Calculated properties

| Compound | Case | Method | Shortest bond length between an As atom of the adsorbate and an Y atom of the surface [angstrom] | Largest Δr(As–H) upon adsorption [angstrom] |
|---|---|---|---|---|
| AsH3 on fluorinated bixbyite Y2O3(111) (3.1 bridging F/nm²) | adsorbed as the whole molecule, 0.52 per square nanometre | r2SCAN+rVV10 | 3.18 | -0.012 |